Simulation summary

We ran DFT-r2SCAN on trigonal Ac₂O₂S (#164) and found that its net magnetization is 0.0 μ_B/atom. We ran DFT-HSE06 on tetragonal MoK₃O₅ (#129) and found that its net magnetization is 0.0 μ_B/atom. When triclinic Al₁₆GaAg₁₅Te₈S₂₄ (#1) is calculated with r2SCANh, the net magnetization is 0.0 μ_B/atom. When nitronium nitrate (N2O5) (P63/mmc) is calculated with r2SCAN+rVV10, the net magnetization is 0.0 μ_B/atom. When monoclinic Zr₃TeO₈ (#14) is calculated with DFT-r2SCAN, the net magnetization is 0.0 μ_B/atom. When tetragonal Sc₂GeN₂ (#129) is calculated with DFT-r2SCAN, the net magnetization is 0.0 μ_B/atom. When orthorhombic Ti₆Si₈TeS (#44) is calculated with DFT-r2SCAN, the net magnetization is 0.0 μ_B/atom. When CsSc10Hf4S24 (P2/m) is calculated with r2SCAN+rVV10, the net magnetization is 0.0 μ_B/atom. We ran DFT-r2SCAN on ScTi7N8 (Fm-3m) and found that its net magnetization is 0.0 μ_B/atom. We ran DFT-r2SCAN on SrAl2SiC (Cmcm) and found that its net magnetization is 0.0 μ_B/atom. We ran DFT-r2SCAN on tetragonal BiPbPt₂₄Ni₆ (#123) (remark: the magnetic order is undecided) and found that its net magnetization is 0.4 μ_B/atom. We ran DFT-PBEsol on monoclinic GaY₃Te₂ (#12) and found that its net magnetization is 0.0 μ_B/atom. When trigonal MgPbTeO₆ (#163) is calculated with r2SCAN+rVV10, the net magnetization is 0.0 μ_B/atom. We ran DFT-r2SCAN on SiSF2 (Amm2) and found that its net magnetization is 0.0 μ_B/atom. When cubic Be₄TeO₇ (#216) is calculated with DFT-r2SCAN, the net magnetization is 0.0 μ_B/atom. We ran r2SCAN0 on SnSi23O48 (C2/m) and found that its net magnetization is 0.0 μ_B/atom.